Relaxed structures from a DFT study of the reaction In-O-H* + ZnEt2 → In-O-ZnEt* + C2H6 (next cycle's ligand exchange; following O-H* + InMe3 → O-InMe2* + CH4 and then O-InMe2* + H2O → O-InMe(OH)* + CH4 and then O-InMe(OH)* + H2O → O-In(OH)2* + CH4; the grafted In is bonded to one O and one OH of the surface) on α-cristobalite SiO2(101) with 4.9 single silanols per nm²

They can include metastable forms, forms that only their symmetry keeps from distorting, and reference structures, such as a clean host or a free molecule. Many lattices were held, and may come from another functional. Learned potentials proposed many of the starting structures, and made any amorphous part.

A slab (2 C, 21 H, 1 In, 66 O, 32 Si and 1 Zn atoms), relaxed in r2SCAN+rVV10 with the first 40 atoms held:
123
Lattice="12.8567 0 0 -2.0524 12.6918 0 0 0 25" pbc="T T F"
H 7.08 2.814 6
H 3.353 5.987 6
H -0.375 9.16 6
H 8.755 12.333 6
H 1.73 0.184 6.474
H 10.859 3.357 6.474
H 7.132 6.53 6.474
H 3.405 9.703 6.474
O 5.86 1.102 7.332
O 2.133 4.275 7.332
O 11.262 7.448 7.332
O 7.535 10.621 7.332
Si 6.589 2.542 7.355
Si 2.862 5.715 7.355
Si -0.866 8.888 7.355
Si 8.264 12.061 7.355
Si 2.254 0.294 7.843
O 9.266 0.518 7.774
Si 11.383 3.467 7.843
O 5.539 3.691 7.774
Si 7.656 6.64 7.843
O 1.812 6.864 7.774
Si 3.929 9.813 7.843
O 10.942 10.037 7.774
O 0 2.816 7.898
O 9.129 5.989 7.898
O 5.402 9.162 7.898
O 1.675 12.335 7.898
Si 5.232 0.017 8.345
O 2.383 1.84 8.29
Si 1.505 3.19 8.345
O 11.512 5.013 8.29
Si 10.634 6.363 8.345
O 7.785 8.186 8.29
Si 6.907 9.536 8.345
O 4.058 11.358 8.29
O 7.806 2.577 8.414
O 4.078 5.75 8.414
O 0.351 8.923 8.414
O 9.48 12.096 8.414
Si 9.109 1.722 8.849
Si 10.774 11.237 8.849
O 10.41 2.677 8.866
Si 5.377 4.898 8.864
O 6.685 5.845 8.863
Si 1.645 8.064 8.85
O 2.955 9.014 8.869
O -0.774 12.187 8.866
O 1.559 3.821 9.826
O 10.656 7.011 9.822
O 6.984 10.142 9.833
O 5.251 0.621 9.852
O 1.4 7.47 10.333
O 10.507 10.665 10.331
O 8.936 1.154 10.354
O 5.181 4.394 10.39
O 0.114 2.127 11.215
O 9.217 5.323 11.218
O 5.499 8.456 11.221
O 1.711 11.645 11.231
Si 4.571 0.35 11.294
Si 0.898 3.545 11.266
Si 9.995 6.745 11.264
Si 6.31 9.853 11.26
O 5.298 11.09 11.537
O -0.132 4.747 11.59
O 8.972 7.937 11.629
O 3.624 1.588 11.692
Si 11.04 10.837 11.848
Si 9.428 1.374 11.881
Si 5.644 4.587 11.936
Si 1.895 7.67 11.858
O 3.368 7.041 12.041
O -0.368 10.148 11.961
O 10.894 0.769 12.146
O 7.124 3.973 12.141
O -1.648 12.396 12.243
O 9.491 2.93 12.292
O 2.02 9.229 12.253
O 5.746 0.275 12.436
Si 12.46 1.097 12.367
O 2.037 3.549 12.409
Si 8.673 4.322 12.378
O 5.728 6.133 12.417
O 11.165 6.73 12.38
Si 4.872 7.512 12.396
O 7.42 9.879 12.432
Si 1.137 10.597 12.351
Si -0.38 5.859 12.739
Si 5.098 12.215 12.66
O 8.365 0.559 12.806
Si 3.371 2.726 12.829
O 0.881 6.875 12.847
Si 8.773 9.049 12.799
O 10 10.099 12.837
O 4.625 3.748 12.867
O -0.147 1.79 13.823
O 8.882 5.029 13.832
O 4.988 8.378 13.76
O 1.24 11.237 13.802
O -0.719 5.111 14.147
H 5.283 10.492 14.114
O 4.911 11.398 14.109
H 0.755 1.722 14.173
H -0.417 4.197 14.239
H 9.793 5.075 14.157
O 3.029 2.091 14.271
H 8.363 7.439 14.285
O 8.645 8.361 14.252
H 4.246 8.57 14.402
H -1.04 8.278 14.465
H 3.667 1.53 14.769
In 2.857 11.264 15.023
O 3.219 9.345 15.485
C -1.143 8.341 15.552
O 4.711 0.44 15.723
H 10.76 7.871 15.809
Zn 1.689 8.47 15.826
H -1.234 9.404 15.793
H 0.072 6.609 16.05
H 5.468 0.791 16.203
C 0.024 7.675 16.286
H -0.098 7.759 17.372

A slab (2 C, 21 H, 1 In, 66 O, 32 Si and 1 Zn atoms), relaxed in r2SCAN+rVV10 with the first 40 atoms held:
123
Lattice="12.8567 0 0 -2.0524 12.6918 0 0 0 25" pbc="T T F"
H 7.08 2.814 6
H 3.353 5.987 6
H -0.375 9.16 6
H 8.755 12.333 6
H 1.73 0.184 6.474
H 10.859 3.357 6.474
H 7.132 6.53 6.474
H 3.405 9.703 6.474
O 5.86 1.102 7.332
O 2.133 4.275 7.332
O 11.262 7.448 7.332
O 7.535 10.621 7.332
Si 6.589 2.542 7.355
Si 2.862 5.715 7.355
Si -0.866 8.888 7.355
Si 8.264 12.061 7.355
Si 2.254 0.294 7.843
O 9.266 0.518 7.774
Si 11.383 3.467 7.843
O 5.539 3.691 7.774
Si 7.656 6.64 7.843
O 1.812 6.864 7.774
Si 3.929 9.813 7.843
O 10.942 10.037 7.774
O 0 2.816 7.898
O 9.129 5.989 7.898
O 5.402 9.162 7.898
O 1.675 12.335 7.898
Si 5.232 0.017 8.345
O 2.383 1.84 8.29
Si 1.505 3.19 8.345
O 11.512 5.013 8.29
Si 10.634 6.363 8.345
O 7.785 8.186 8.29
Si 6.907 9.536 8.345
O 4.058 11.358 8.29
O 7.806 2.577 8.414
O 4.078 5.75 8.414
O 0.351 8.923 8.414
O 9.48 12.096 8.414
Si 9.11 1.722 8.846
Si 10.775 11.237 8.847
O 10.409 2.678 8.867
Si 5.377 4.896 8.864
O 6.684 5.845 8.864
Si 1.646 8.064 8.851
O 2.955 9.015 8.868
O -0.773 12.188 8.866
O 5.255 0.63 9.847
O 1.551 3.829 9.823
O 10.649 7.012 9.822
O 6.975 10.135 9.838
O 8.944 1.14 10.347
O 1.408 7.471 10.333
O 10.51 10.66 10.325
O 5.186 4.375 10.386
O 0.126 2.126 11.216
O 9.213 5.329 11.223
O 5.517 8.441 11.246
O 1.75 11.627 11.226
Si 4.579 0.347 11.289
Si 0.899 3.55 11.268
Si 9.997 6.749 11.271
Si 6.319 9.843 11.275
O -0.139 4.739 11.609
O 8.975 7.941 11.647
O 5.3 11.074 11.565
O 3.611 1.566 11.69
Si 11.066 10.835 11.834
Si 9.451 1.368 11.867
Si 5.656 4.551 11.932
Si 1.907 7.661 11.86
O -0.342 10.141 11.927
O 3.379 7.025 12.035
O 10.913 0.756 12.14
O 7.138 3.94 12.139
O -1.619 12.394 12.222
O 9.517 2.926 12.264
O 2.046 9.218 12.257
Si 1.158 10.581 12.341
O 5.764 0.299 12.424
Si 12.48 1.089 12.364
O 2.054 3.56 12.396
Si 8.687 4.31 12.372
O 5.738 6.097 12.411
O 11.168 6.734 12.383
Si 4.884 7.476 12.4
O 7.436 9.881 12.441
Si -0.379 5.864 12.749
Si 5.108 12.226 12.659
O 8.383 0.562 12.799
Si 3.365 2.708 12.826
O 0.889 6.867 12.839
Si 8.799 9.066 12.808
O 10.031 10.106 12.832
O 4.647 3.702 12.87
O -0.128 1.765 13.825
O 8.885 4.993 13.834
O 5.027 8.296 13.791
O 1.229 11.232 13.789
O 4.896 11.469 14.136
H 0.779 1.712 14.167
O -0.726 5.142 14.168
H 9.795 5.085 14.151
H 5.326 10.6 14.225
O 3.008 2.08 14.265
H -0.392 4.247 14.299
O 8.706 8.416 14.283
H 8.212 7.595 14.379
H 4.296 8.54 14.404
H 3.644 1.491 14.76
H 9.174 2.013 14.964
In 2.805 11.415 15.03
O 4.783 0.609 15.64
H 7.448 3.766 15.599
O 3.362 9.546 15.586
Zn 6.195 1.671 15.896
H 2.611 9.028 15.895
C 9.029 2.337 15.997
C 7.622 2.89 16.232
H 9.786 3.102 16.205
H 9.25 1.48 16.638
H 7.507 3.227 17.269

A slab (2 C, 21 H, 1 In, 66 O, 32 Si and 1 Zn atoms), relaxed in r2SCAN+rVV10 with the first 40 atoms held:
123
Lattice="12.8567 0 0 -2.0524 12.6918 0 0 0 25" pbc="T T F"
H 7.08 2.814 6
H 3.353 5.987 6
H -0.375 9.16 6
H 8.755 12.333 6
H 1.73 0.184 6.474
H 10.859 3.357 6.474
H 7.132 6.53 6.474
H 3.405 9.703 6.474
O 5.86 1.102 7.332
O 2.133 4.275 7.332
O 11.262 7.448 7.332
O 7.535 10.621 7.332
Si 6.589 2.542 7.355
Si 2.862 5.715 7.355
Si -0.866 8.888 7.355
Si 8.264 12.061 7.355
Si 2.254 0.294 7.843
O 9.266 0.518 7.774
Si 11.383 3.467 7.843
O 5.539 3.691 7.774
Si 7.656 6.64 7.843
O 1.812 6.864 7.774
Si 3.929 9.813 7.843
O 10.942 10.037 7.774
O 0 2.816 7.898
O 9.129 5.989 7.898
O 5.402 9.162 7.898
O 1.675 12.335 7.898
Si 5.232 0.017 8.345
O 2.383 1.84 8.29
Si 1.505 3.19 8.345
O 11.512 5.013 8.29
Si 10.634 6.363 8.345
O 7.785 8.186 8.29
Si 6.907 9.536 8.345
O 4.058 11.358 8.29
O 7.806 2.577 8.414
O 4.078 5.75 8.414
O 0.351 8.923 8.414
O 9.48 12.096 8.414
Si 9.111 1.723 8.845
Si 10.776 11.237 8.846
O 10.409 2.68 8.865
Si 5.377 4.893 8.857
O 6.681 5.848 8.866
Si 1.649 8.065 8.85
O 2.955 9.018 8.868
O -0.773 12.188 8.867
O 5.261 0.642 9.841
O 1.551 3.839 9.82
O 10.645 7.019 9.82
O 6.939 10.135 9.844
O 8.963 1.133 10.343
O 1.436 7.473 10.338
O 10.52 10.654 10.325
O 5.182 4.329 10.359
O 0.126 2.156 11.228
O 9.191 5.379 11.248
O 1.771 11.646 11.227
Si 4.585 0.375 11.284
Si 0.905 3.576 11.27
Si 9.993 6.784 11.275
O 5.471 8.512 11.332
Si 6.307 9.893 11.303
O -0.119 4.777 11.613
O 8.991 7.994 11.644
O 5.319 11.142 11.62
O 3.6 1.585 11.672
Si 11.09 10.846 11.827
Si 9.486 1.399 11.853
Si 5.681 4.519 11.892
Si 1.937 7.673 11.863
O -0.317 10.153 11.923
O 10.935 0.76 12.143
O 7.156 3.891 12.088
O 3.398 7.024 12.076
O 9.58 2.965 12.199
O 2.08 9.233 12.25
O -1.59 12.41 12.19
O 5.791 6.079 12.303
Si 1.185 10.593 12.334
O 5.763 0.361 12.424
Si 12.501 1.097 12.363
O 2.064 3.585 12.394
Si 8.689 4.307 12.36
O 11.174 6.768 12.379
Si 4.923 7.436 12.429
O 7.452 9.933 12.444
Si -0.372 5.904 12.748
Si 5.119 12.326 12.683
O 8.405 0.646 12.806
Si 3.375 2.726 12.813
O 0.899 6.906 12.846
Si 8.811 9.112 12.81
O 10.061 10.13 12.843
O 4.659 3.715 12.854
O -0.094 1.742 13.835
O 1.263 11.237 13.787
O 8.839 4.925 13.852
O 5.135 8.016 13.922
H 0.82 1.7 14.158
O 3.01 2.092 14.249
H 9.736 5.083 14.174
O -0.725 5.199 14.173
O 4.897 11.65 14.194
O 8.7 8.469 14.288
H -0.314 4.347 14.359
H 8.004 7.82 14.436
H 4.521 8.639 14.391
H 2.345 5.307 14.524
H 5.491 10.93 14.451
H 3.623 1.519 14.77
In 2.825 11.295 15.05
O 3.541 9.494 15.511
C 2.389 5.185 15.609
O 4.566 0.447 15.785
H 1.873 4.249 15.853
H 3.44 5.043 15.874
Zn 2.602 8.027 15.921
H 0.7 6.47 16.074
H 5.313 0.83 16.256
C 1.757 6.373 16.34
H 1.801 6.234 17.426

A slab (2 C, 21 H, 1 In, 66 O, 32 Si and 1 Zn atoms), relaxed in r2SCAN+rVV10 with the first 40 atoms held:
123
Lattice="12.8567 0 0 -2.0524 12.6918 0 0 0 25" pbc="T T F"
H 7.08 2.814 6
H 3.353 5.987 6
H -0.375 9.16 6
H 8.755 12.333 6
H 1.73 0.184 6.474
H 10.859 3.357 6.474
H 7.132 6.53 6.474
H 3.405 9.703 6.474
O 5.86 1.102 7.332
O 2.133 4.275 7.332
O 11.262 7.448 7.332
O 7.535 10.621 7.332
Si 6.589 2.542 7.355
Si 2.862 5.715 7.355
Si -0.866 8.888 7.355
Si 8.264 12.061 7.355
Si 2.254 0.294 7.843
O 9.266 0.518 7.774
Si 11.383 3.467 7.843
O 5.539 3.691 7.774
Si 7.656 6.64 7.843
O 1.812 6.864 7.774
Si 3.929 9.813 7.843
O 10.942 10.037 7.774
O 0 2.816 7.898
O 9.129 5.989 7.898
O 5.402 9.162 7.898
O 1.675 12.335 7.898
Si 5.232 0.017 8.345
O 2.383 1.84 8.29
Si 1.505 3.19 8.345
O 11.512 5.013 8.29
Si 10.634 6.363 8.345
O 7.785 8.186 8.29
Si 6.907 9.536 8.345
O 4.058 11.358 8.29
O 7.806 2.577 8.414
O 4.078 5.75 8.414
O 0.351 8.923 8.414
O 9.48 12.096 8.414
Si 9.11 1.722 8.846
Si 5.38 4.895 8.85
Si 10.776 11.238 8.846
O 10.409 2.678 8.867
O 6.681 5.851 8.863
Si 1.649 8.063 8.85
O 2.952 9.02 8.867
O -0.773 12.188 8.867
O 5.252 0.629 9.849
O 1.553 3.819 9.83
O 10.641 7.014 9.823
O 6.936 10.156 9.836
O 8.945 1.134 10.346
O 5.201 4.316 10.342
O 1.444 7.459 10.333
O 10.521 10.656 10.326
O 0.102 2.137 11.22
O 9.2 5.353 11.243
Si 4.556 0.394 11.289
Si 0.894 3.553 11.276
Si 9.992 6.766 11.278
O 5.468 8.511 11.28
Si 6.297 9.894 11.288
O 1.741 11.663 11.257
O -0.134 4.757 11.603
O 8.98 7.97 11.649
O 5.291 11.129 11.624
O 3.586 1.618 11.655
Si 11.078 10.837 11.833
Si 9.462 1.379 11.861
Si 5.688 4.535 11.871
Si 1.943 7.654 11.86
O -0.328 10.146 11.94
O 10.911 0.734 12.138
O 7.152 3.889 12.106
O 3.411 7.02 12.078
O 9.561 2.939 12.226
O 2.082 9.223 12.225
O -1.606 12.399 12.212
O 5.825 6.099 12.25
Si 1.18 10.571 12.334
O 5.734 0.366 12.439
Si 12.474 1.084 12.357
O 2.018 3.544 12.434
Si 8.69 4.298 12.368
O 11.174 6.754 12.379
Si 4.939 7.443 12.394
O 7.441 9.926 12.427
Si -0.37 5.885 12.742
Si 5.083 12.313 12.68
O 8.382 0.614 12.815
Si 3.374 2.736 12.839
O 4.625 3.782 12.815
O 0.902 6.886 12.832
Si 8.793 9.097 12.805
O 10.046 10.113 12.838
O -0.145 1.742 13.831
O 8.858 4.933 13.849
O 1.276 11.163 13.814
O 5.196 8.069 13.859
H 0.767 1.722 14.156
H 9.758 5.094 14.163
O -0.707 5.174 14.168
O 4.829 11.617 14.195
O 3.252 2.087 14.287
H -0.369 4.281 14.302
O 8.671 8.464 14.286
H 7.974 7.817 14.434
H 4.525 8.462 14.459
H 5.47 10.946 14.476
H 7.263 2.704 15.122
H 6.051 4.935 15.061
In 2.83 11.184 15.071
Zn 4.852 2.094 15.284
O 3.694 9.456 15.632
H 3.41 0.281 15.76
C 6.486 2.945 15.859
C 6.357 4.465 16
O 4.331 0.187 16.057
H 7.31 4.923 16.288
H 3.186 8.932 16.26
H 6.809 2.494 16.804
H 5.616 4.741 16.756
